Calculated properties

## amorphous SiO2 bearing 4.1 OH groups per square nanometer, surface O atom (bonded to Si, and to Sb of the adsorbate; 0.3 Å below the adsorbate-free surface's top heavy atom; one of 2 alike) beside the adsorbed product of the step O-H* + O-Sb(OEt)2* → (O)2Sb(OEt)* + EtOH (earlier: Sb(OEt)3 binds at O-H and loses OEt as EtOH), adsorbed at an areal density of 0.69/nm²
r2SCAN on r2SCAN+rVV10 geometries results
remark: one small patch, and a learned potential made the glass; the surface is metastable, as it has a lower form; the product may have lower forms
O Bader charge (ground state): -1.47 e
range (max − min) of O 1s shifts over like atoms in the initial-state approximation: 0.08 eV

## ligand-exchange pathway from SnCl2 + SiH2Cl2 to SnHCl + SiHCl3 in the gas phase
ωB97X-D3(BJ) results
distance between the Sn and Cl atoms of the reacting bond in the first reactant: 2.35 Å
Mayer bond order in reactant 1 of the Sn–Cl bond involved in the reaction: 1.01
atomic charge of Sn in the first reactant from Hirshfeld population analysis: 0.49 e
d(Si–H) of the reacting bond in the second reactant: 1.47 Å
Mayer bond order of the reacting Si-H bond in the second reactant: 0.94
Hirshfeld charge of the silicon atom in the second reactant: 0.35 e

## unmodified nickel (111), ordered monolayer of the carboxylic acid C5H10O2 (R-COOH → RCOO* + ½ H2, R = butyl)
BEEF-vdW on rev-vdW-DF2 geometries results
remark: not checked against measurements; a small difference, which magnifies errors
incremental reaction energy per added molecule (3.85 → 4.81 nm⁻², negative if exothermic): -0.9 eV
incremental reaction energy per added molecule (4.81 → 5.50 nm⁻², negative if exothermic): 0.5 eV

## a-Si:H supercell of composition H12Si108 (hydrogen atomic fraction 10%), reaction Si-H + HBr → Si-Br + H2 of one molecule with one Si-H bond, scissile Si–H bond of 1.49 Å, picked for low TS energy, attacked Si bound to H at 1.49 Å and Si at 2.37, 2.42, 2.48 Å, leaving H bound to 1 Si
PBE0-D3(BJ) on r2SCAN+rVV10 geometries results
remark: a learned potential made the glass; the highest of 3 saddles; a higher saddle may lie on the way; the gap nearly closes, so one determinant may be unreliable
calculated Γ-point band gap of the cell at the transition state: 1.23 eV

## hydroxylated hexagonal La2O3(0001), with 10.0 OH per nm², reaction O-AlMeCl* + H2O → O-AlCl(OH)* + CH4 (co-reactant's ligand exchange; following O-H* + AlMe2Cl → O-AlMeCl* + CH4; the grafted Al is bonded to one O and one OH of the surface), 1.20 nm² cell
HSE06-D3(BJ)//r2SCAN+rVV10 results
remark: not checked against measurements
E_ads of the unreacted molecule (negative = bound): -0.86 eV
overall reaction energy, from separated reactants to separated products: -1.40 eV
energy of reaction from isolated reactants to isolated products, at the best site identified: -1.47 eV
pre-desorption reaction energy, from separated reactants to adsorbed products: -1.59 eV
E_des of the gaseous product: 0.20 eV

## N dopant at the O site of amorphous In-Ga-O with cation ratio In:Ga = 1:2, substitution at O sites coordinated to 1 In and 2 Ga, mean of 3 sites
HSE06 results
remark: a learned potential made the glass; not checked against measurements, and a related check on crystals missed
reaction energy for filling the oxygen vacancy with ½N2 (charge state +2 → -1, Fermi level at the CBM, negative if favorable): 0.60 eV

## reaction Ir(EtCp)(cod)* → Ir(cyclo[CCH2CH2CHCHCH2CH2CH])(EtCp)* + H* on Ir(100), cod: 1,5-cyclooctadiene
optB88-vdW//rev-vdW-DF2 results
remark: this method puts whole depositions too far uphill; an adsorbate's ring lies on the surface, and has nearly left its metal
reaction energy with each species adsorbed separately: -3.25 eV

## amorphous Ga-Zn oxide (Ga:Zn = 5:1), Ga atom (bonded to 4 O; to 6 O without the defect; 2.53 Å from the defect) at interstitial H (charge -1; as a hydroxyl; nearest metals Ga at 2.5 Å, Ga at 2.5 Å, Ga at 2.5 Å, Zn at 2.6 Å and Ga at 3.2 Å)
r²SCAN results
remark: not checked against measurements; a learned potential made the glass; metals trap two of the electrons; without the cell's charged background, about 0.2 eV higher per unit of positive charge; with the core hole its sign may differ
initial-state chemical shift of the Ga 1s binding energy from its mean in the defect-free film: 0.45 eV
Ga 1s BE shift (initial state only, same atom, defective minus pristine): 0.18 eV

## a-In–Ga–Zn–O with cation ratio In:Ga:Zn = 2:3:1, Ga atom (neighbours O at 1.81, 1.84, 1.84 and 1.94 Å; nearest metal Ga at 2.71 Å; 2.72 Å from the defect) at an O vacancy (charge +2; the missing O was bonded to 2 Ga and 1 Zn; nearest metals Zn at 2.2 Å, In at 2.5 Å, Ga at 2.7 Å, Ga at 3.0 Å and Zn at 3.2 Å)
LAK ΔSCF on r2SCAN geometries results
remark: not checked against measurements; a learned potential made the glass; without the cell's charged background, about 0.2 eV higher per unit of positive charge
EB(Ga 2p) − ⟨EB(Ga 2p, defect-free film)⟩: 0.45 eV

## gaseous FeCl(CO)2, name: dicarbonylchloroiron
G0W0@ωB97X-D3(BJ)//ωB97X-D3(BJ) results
remark: not checked against measurements; a ground state's spin is unsure
binding energy of the occupied level numbered 13 from the HOMO, degenerate sets counted once: 15.7 eV
binding energy of the occupied level numbered 14 from the HOMO, degenerate sets counted once: 16.0 eV
binding energy of the occupied level numbered 15 from the HOMO, degenerate sets counted once: 16.6 eV
binding energy of the occupied level numbered 16 from the HOMO, degenerate sets counted once: 16.7 eV
binding energy of the occupied level numbered 17 from the HOMO, degenerate sets counted once: 17.0 eV
binding energy of the occupied level numbered 18 from the HOMO, degenerate sets counted once: 20.0 eV

## a-In–Ga–Zn–O with cation ratio In:Ga:Zn = 3:1:1, In atom (neighbours O at 2.12, 2.14, 2.18, 2.20, 2.28 and 2.32 Å; nearest metal Zn at 3.31 Å), undefected host, quenched structure no. 5
HSE06 ΔSCF on r2SCAN geometries results
remark: not checked against measurements; a learned potential made the glass
EB(In 3d) − ⟨EB(In 3d, defect-free film)⟩: -0.19 eV

## gaseous GaI3, name: gallium triiodide
binary-encounter-Bethe (BEB) theory on G0W0 levels//ωB97X-D3(BJ) results
remark: this method missed its lab check
total electron ionization (EI) cross-section maximum: 19.1 Å²